Q: What does DFT (r2SCAN) give for In substituting for Sn in Rh3Sn in Pm-3m (1 in 8)?
A: The lattice parameter along the a axis is 3.924 Å, the mean dopant-site bond length (CN = 12) is 2.785 Å and the per-atom volume change ΔV/V0 is -0.007 %.

Task: estimate the hybrid DFT (HSE06) result for the neutral Ni_{Ge} defect (site 2 of 4) in Ni5Pt3Ge5Si3 in Cm (calculated in a cell of 32 atoms) (remark: doubtful: the average over energy may be far from the value at the Fermi level itself, and can even change the other way).
Answer: DOS within ~0.4 eV of EF 0.262 states/eV per atom

Task: estimate the DFT (r2SCAN) result for the neutral V_{O} defect (site 3 of 5) in Zr2O in P312 (calculated in a cell of 36 atoms).
Answer: DOS within ~0.4 eV of EF 0.447 states/eV per atom

Task: estimate the DFT (PBEsol) result for the S_{Cl} defect in VBaO3Cl in Pnma (site fraction 1/8).
Answer: total spin magnetic moment of the cell 1 μB

Q: What does rVV10 give for Ti2HfTe6 in P-31m?
A: The E_f is -0.68 eV/atom.

Task: estimate the DFT (PBEsol) result for a neutral Ba vacancy (site 1 of 3) in Ba4SeTe3 in Pmmm (32-atom cell) (remark: doubtful).
Answer: total spin magnetic moment of the cell 0.251 μB and maximum local spin moment 0.053 μB

Q: What does DFT (r2SCAN) give for LaTiAlGe2 in I-4m2?
A: The volume per atom is 20.3 Å3/atom.

Q: What does r2SCAN+rVV10 give for MnSnS3 in P21/m (remark: doubtful: it includes the strain energy of another functional's geometry)?
A: The E_f is -0.65 eV/atom.

Task: estimate the DFT (r2SCAN) result for a (100)-oriented surface of Cu2SrAs2 in P4/nmm (6.4 Å thick).
Answer: average nearest-neighbour interatomic distance 2.594 Å, slab thickness d between the centres of the outermost atoms 4.603 Å and minimum interatomic distance 2.416 Å

Q: What does DFT (r2SCAN) give for the Sn_{Se} defect in zinc-blende HgSe (12.5% Sn substitution) (remark: doubtful)?
A: The total spin magnetic moment of the cell is 0.312 μB and the maximum local spin moment is 0.060 μB.

Q: What does PET-OMat-S (machine-learned potential) give for a (110)-oriented surface of Al4Ni3Ru in P4/mmm (10.4 Å thick)?
A: The surface formation energy is 1.70 J m-2.

Task: estimate the hybrid DFT (HSE06) result for Fe substituting for Si in Cu2CdSiS4 in Pmn21 (1 in 4).
Answer: total spin magnetic moment of the cell 4 μB and maximum local spin moment 3.764 μB

Q: What does r2SCANh give for the Ni_{Zn} defect in ZnYCsTe3 in Cmcm (site fraction 1/6)?
A: The theoretical gap between the highest occupied and lowest unoccupied levels is 1.237 eV, the total spin magnetic moment of the cell is 2 μB and the maximum local spin moment is 1.393 μB.

Q: What does DFT (PBEsol) give for a (100) film of Cu8Al (about 8 Å thick ({110} on the underlying cubic axes), with Ni for the outermost Cu) (remark: doubtful)?
A: The DOS within ~0.2 eV of EF is 0.822 states/eV per atom.

Task: estimate the PET-OMat-S (machine-learned potential) result for the neutral V_{As} defect (site 4 of 5) in ordered In0.75Ga0.25As in P-4m2 (32-atom supercell, referenced to the pure elements).
Answer: E_form 1.94 eV

Task: estimate the hybrid DFT (HSE06) result for a neutral O interstitial in Sc2MnPt9 in P4/mmm (24-atom cell).
Answer: total spin magnetic moment of the cell 11.24 μB and maximum local spin moment 4.303 μB

Q: What does HSE12 give for the (001) surface of TlZnCl3 in C2/m (14.6 Å film) (remark: doubtful: the cell may not be fully relaxed)?
A: The theoretical band-gap energy is 5.62 eV.

Q: What does DFT (r2SCAN) give for B2 CuPd?
A: The DOS within ~0.4 eV of EF is 1.036 states/eV per atom.

Task: estimate the hybrid DFT (HSE06) result for the neutral V_{Na} defect (site 1 of 2) in AgNa2SbCl6 in R3 (40-atom supercell, referenced to the pure elements) (remark: doubtful: it includes the strain energy of another functional's geometry).
Answer: E_form 4.12 eV

Task: estimate the PET-OMAD-S (machine-learned potential) result for a (010)-oriented surface of CrNb5 in Cmmm (6.7 Å thick).
Answer: surface formation energy 2.11 J m-2

Task: estimate the r2SCAN+rVV10 result for the Al_{Pt} defect (4-fold site) in CuPt3Ba2Ge4 in C222 (site fraction 1/9).
Answer: substitutional energy 0.61 eV

Q: What does DFT (r2SCAN) give for the Sc_{Ge} defect in Y5Ge3 in P63/mcm (8.33% Sc substitution)?
A: The DOS within ~0.4 eV of EF is 0.704 states/eV per atom.

Q: What does MACE-MPA-0 (machine-learned potential) give for the neutral V_{In} defect in a sheet of NbInO3 (30-atom supercell, referenced to the pure elements)?
A: The E_form is 0.84 eV.

Q: What does PET-OMat-S (machine-learned potential) give for a (001)-oriented surface of In2CuAu6 in P42/mnm (4.0 Å thick)?
A: The surface formation energy is 0.70 J m-2.

Task: estimate the HSE12 result for Al2EuGe2 in P-3m1.
Answer: theoretical band-gap energy 0.00 eV

Task: estimate the hybrid DFT (HSE06) result for the neutral V_{Ir} defect (site 2 of 2) in ZnIr2Mg3Si2 in P3m1 (32-atom supercell, referenced to the pure elements) (remark: doubtful: it includes the strain energy of another functional's geometry).
Answer: E_form 3.98 eV

Task: estimate the DFT (r2SCAN) result for the neutral W_{Mn} defect in MnMoWV in F-43m (calculated in a cell of 32 atoms) (remark: doubtful: the moment doesn't fit the electron count, so bands are partly filled on this k-mesh).
Answer: total spin magnetic moment of the cell 3.446 μB and maximum local spin moment 1.972 μB

Q: What does r2SCAN+SOC give for the (010) surface of TiV2WN2 in Imm2 (4.2 Å film)?
A: The DOS within ~0.2 eV of EF is 0.472 states/eV per atom.

Task: estimate the PBEsol+DMFT result for a (010)-oriented surface of Mo2BaF8 in Immm (4.2 Å thick) (remark: not the ground state).
Answer: largest persistent d-electron local moment in the paramagnet 2.876 μB and largest instantaneous d-shell magnetic moment 2.969 μB

Task: estimate the PBE0 result for the Ag_{Si} defect in SiC2N4 in Pn-3m (site fraction 1/4) (remark: doubtful: the cell isn't fully relaxed).
Answer: theoretical maximum bandgap in the neighbourhood of the Fermi energy 3.341 eV, total spin magnetic moment of the cell 1 μB and maximum local spin moment 0.097 μB

Task: estimate the DFT (r2SCAN) result for In substituting for Ti in Ba2TiO4 in P21/c (1 in 4).
Answer: lattice parameter along the a axis 6.192 Å, unit cell dimension b 7.745 Å, c-axis lattice parameter 12.00 Å, mean dopant-site bond length (CN = 4) 2.056 Å and per-atom volume change ΔV/V0 2.590 %

Task: estimate the DFT (PBEsol) result for HgZn4Te5 in Imm2.
Answer: bulk modulus B 48 GPa